With r2SCAN meta-GGA, we obtain for PrGdAg2O4 (space group P-3m1) a net moment without the 4f moments of Pr of 0.00 μB per formula unit.